MgCd2S3 (magnesium cadmium sulfide) (space group #164) | r²SCAN+D3(BJ) | lowest optical phonon frequency at Γ (imaginary shown as negative): 80.94 cm^-1 | average high-frequency dielectric constant: 6.651 | long-wavelength refractive index n_∞ averaged over polarisation directions: 2.579 | birefringence (n_e − n_o): -0.008
TaW3Mo4 (space group Pmmm), on the lattice of TaNb3Mo4 | HSE06 | theoretical E_g: 0.00 eV
Cs2K2Mg4Bi3Sb (space group #107) | PBEsol | enthalpy of formation: -0.53 eV per atom
YPt3P (yttrium platinum phosphide) (space group #99), under biaxial strain of -2% in the (001) plane | MS-PBEl | volume: 16.7 Å^3/atom
PbB2HfSe6 (space group #148) | r²SCAN+rVV10 | enthalpy of formation: -0.56 eV per atom
InAl3BiAs3 (space group Pm) | r2SCAN | electron band mass: 0.09 m_0
BAl4As4Sb (space group #44) | r2SCAN | G_H: 45.54 GPa | Hill Young's modulus E_H: 114.1 GPa | Poisson's ratio ν_H in the Hill approximation: 0.253 | theoretical Vickers hardness (H_v, empirical model): 6.876 GPa | polycrystalline longitudinal sound velocity: 5.837 km s⁻¹
Si3Ge2Sn (space group #156), under uniaxial strain of -0.8% in the [0001] direction | r2SCAN | volume: 23.0 Å^3/atom
Zn4InGaO7 (zinc indium gallium oxide) (space group #194), -3.6% biaxial strain parallel to (11-20), zero out-of-plane strain | SevenNet-0 (machine-learned potential) | E_strain: 34.36 meV atom⁻¹ | mean in-plane normal stress in the tension-positive convention: -13.28 GPa
NiSi2P3 (space group #44), under uniaxial strain of +2% in the [100] direction | r2SCAN | volume: 17.3 Å^3/atom
RuIr3 intermetallic (space group #139) | r2SCAN | volume: 14.0 Å^3/atom
chalcopyrite lithium indium telluride (space group #122), under biaxial strain of +2.4% in the (110) plane | PBEsol | theoretical E_g^dir: 1.312 eV; vs measured: unstrained LiInTe2 (chalcopyrite, I-42d): band gap = 1.46 eV